Calculated properties

crystal & symmetry & theory & result & measured \\
\hline
TaMoSe3S & P3m1 & PBE+D3(BJ) & ρ_calc 7.601 g/cm^3; average nearest-neighbor distance 2.520 Å; lattice constant a 3.319 Å; c-axis length 12.50 Å; average distance from the Ta site to its 6 nearest neighbors 2.573 Å & - \\
Mn1 Ni2 Pt1 & Pmm2 & DFT (PBEsol) & ρ_calc 12.38 g/cm^3; average nearest-neighbor distance 2.527 Å; lattice constant a 2.696 Å; b lattice parameter 4.175 Å; c-axis length 4.378 Å; average distance from the Mn site to its 12 nearest neighbors 2.599 Å & - \\
Ag1 Mo1 P2 Se6 & C2 & rev-vdW-DF2 & ρ_calc 5.171 g/cm^3; average nearest-neighbor distance 2.337 Å; lattice constant a 6.396 Å; b lattice parameter 11.11 Å; c-axis length 6.988 Å; ∠(a, c) of the conventional cell 106.9 deg & - \\
C4 W3 Zr1 & R-3m & DFT (PBEsol) & ρ_calc 13.34 g/cm^3; average nearest-neighbor distance 2.185 Å; lattice constant a 3.122 Å; c-axis length 30.56 Å; average distance from the W site to its 6 nearest neighbors 2.179 Å & - \\
Al1 In2 N4 Sc1 & Pm & DFT (PBE) & ρ_calc 5.211 g/cm^3; average nearest-neighbor distance 2.024 Å; lattice constant a 5.505 Å; b lattice parameter 3.433 Å; c-axis length 6.029 Å; ∠(a, c) of the conventional cell 90.25 deg & - \\
LiInO2 (lithium indium oxide) & R-3m & DFT (PBE) & ρ_calc 5.643 g/cm^3; average nearest-neighbor distance 2.232 Å; lattice constant a 3.212 Å; c-axis length 15.19 Å; average distance from the Li site to its 6 nearest neighbors 2.274 Å & - \\
Cd5 S2 Se3 & C2/m & DFT (PBEsol) & ρ_calc 6.716 g/cm^3; average nearest-neighbor distance 2.723 Å; lattice constant a 13.01 Å; b lattice parameter 3.915 Å; c-axis length 9.632 Å; ∠(a, c) of the conventional cell 119.6 deg & - \\
Ba2 O6 Ta1 Ti1 & Fm-3m & DFT (PBE) & ρ_calc 7.342 g/cm^3; average nearest-neighbor distance 2.204 Å; lattice constant a 8.155 Å; average distance from the Ta site to its 6 nearest neighbors 2.033 Å & - \\
B7 P8 Sc1 & Imm2 & PBE+D3(BJ) & ρ_calc 2.688 g/cm^3; average nearest-neighbor distance 1.939 Å; lattice constant a 3.285 Å; b lattice parameter 23.07 Å; c-axis length 6.007 Å; average distance from the Sc site to its 3 nearest neighbors 2.224 Å & - \\
KNbO3 & Pm-3m & DFT (PBE) & ρ_calc 4.582 g/cm^3; average nearest-neighbor distance 2.180 Å; lattice constant a 4.026 Å; minimum nearest-neighbour distance for Nb 2.013 Å & density = 4.634 g/cm³ (cubic perovskite, calculated from crystal structure), a = 4.007 Å (perovskite, single lattice constant given, cubic cell implied) \\
Hf1 N4 Si2 & I-42d & DFT (PBE) & ρ_calc 6.470 g/cm^3; average nearest-neighbor distance 1.802 Å; lattice constant a 7.143 Å; c-axis length 5.849 Å; average distance from the Hf site to its 4 nearest neighbors 2.127 Å & - \\
F2 H1 Sb1 & P4/mmm & DFT (PBE) & ρ_calc 3.312 g/cm^3; average nearest-neighbor distance 2.137 Å; lattice constant a 4.416 Å; c-axis length 4.133 Å; average distance from the Sb site to its 6 nearest neighbors 2.161 Å & - \\